Calculated properties

When Ti<sub>5</sub>Ga (Cmmm, orthorhombic) is calculated with HSE06, the elastic Debye temperature θ<sub>D</sub> is 446.3 K.
When Ni<sub>5</sub>Sn (Cmmm, orthorhombic) is calculated with PBEsol, the elastic Debye temperature θ<sub>D</sub> is 406.5 K.
When Ti<sub>6</sub>N (Cmmm, orthorhombic) is calculated with PBEsol, the elastic Debye temperature θ<sub>D</sub> is 550.6 K.
We ran PBEsol on InAl<sub>6</sub>Sb<sub>3</sub>As<sub>4</sub> (C2/m, monoclinic) and found that its elastic Debye temperature θ<sub>D</sub> is 281.6 K.
When InAlS<sub>3</sub> (R3c, rhombohedral) is calculated with r²SCAN, the elastic Debye temperature θ<sub>D</sub> is 394.1 K.
We ran PBEsol on Ti<sub>2</sub>MoGe<sub>2</sub>Si<sub>4</sub> (C222, orthorhombic) and found that its elastic Debye temperature θ<sub>D</sub> is 647.3 K.
When CaAl<sub>2</sub>As<sub>2</sub> (R-3m, rhombohedral) is calculated with r²SCAN, the elastic Debye temperature θ<sub>D</sub> is 411.1 K.
We ran r²SCAN on SnSi<sub>4</sub>C<sub>5</sub> (I-4m2, tetragonal) and found that its elastic Debye temperature θ<sub>D</sub> is 917.1 K.
We ran PET-OMAD-S (machine-learned potential) on BaSrSn2N4 (I-4) and found that its elastic Debye temperature θ<sub>D</sub> is 287.6 K.
When Li2Ba2SbBi (P-6m2) is calculated with PBEsol, the elastic Debye temperature θ<sub>D</sub> is 218.9 K.
When CaCdAl8O14 (C2) is calculated with MACE-MPA-0 (machine-learned potential), the elastic Debye temperature θ<sub>D</sub> is 538.2 K.
We ran PET-OMat-S (machine-learned potential) on WRhO<sub>4</sub> (Cmmm, orthorhombic) (remark: doubtful: it relaxed to a cell whose proportions differ from the given one's by over 8%) and found that its elastic Debye temperature θ<sub>D</sub> is 486.3 K.
We ran r²SCAN on FeRu<sub>3</sub>Pt<sub>4</sub> (I4/mmm, tetragonal) (remark: not the ground state; doubtful) and found that its elastic Debye temperature θ<sub>D</sub> is 393.9 K.
When trigonal PdZnSb2 (palladium zinc antimonide) (P-3m1) is calculated with PBEsol, the elastic Debye temperature θ<sub>D</sub> is 228.9 K.
We ran PBEsol on CdHgBe<sub>4</sub>S<sub>6</sub> (P3m1, trigonal) and found that its elastic Debye temperature θ<sub>D</sub> is 367.4 K.
We ran PET-OMAD-S (machine-learned potential) on NbMo (Imma, orthorhombic) and found that its elastic Debye temperature θ<sub>D</sub> is 345.1 K. In experiments on Nb0.5Mo0.5 (alloy, bcc, Im-3m), the Debye temperature is 380 K (calorimetric).
When Sr<sub>2</sub>HgAs<sub>2</sub> (Cmc2<sub>1</sub>, orthorhombic) is calculated with PET-MAD-S 1.6 (machine-learned potential), the elastic Debye temperature θ<sub>D</sub> is 210.6 K.
We ran PBEsol on SrMgTe<sub>2</sub> (R-3m, rhombohedral) and found that its elastic Debye temperature θ<sub>D</sub> is 228.7 K.
When Al<sub>2</sub>SSe<sub>2</sub> (I4<sub>1</sub>md, tetragonal) is calculated with PET-OMAD-S+D3(BJ) (machine-learned potential), the elastic Debye temperature θ<sub>D</sub> is 262.6 K.
When MgCd4S5 (I-4) is calculated with PBEsol, the elastic Debye temperature θ<sub>D</sub> is 233.4 K.
We ran HSE06 on Pb<sub>4</sub>GeSn<sub>3</sub> (P2, monoclinic) and found that its elastic Debye temperature θ<sub>D</sub> is 160.1 K.
When CaNb<sub>2</sub>O<sub>6</sub> (C2/m, monoclinic) is calculated with PBEsol, the elastic Debye temperature θ<sub>D</sub> is 469.1 K.
When FrBe2BO3F2 (R32) is calculated with BEEF-vdW, the elastic Debye temperature θ<sub>D</sub> is 381.0 K.
When SrCuGe2 (R-3m) is calculated with PBEsol, the elastic Debye temperature θ<sub>D</sub> is 259.6 K.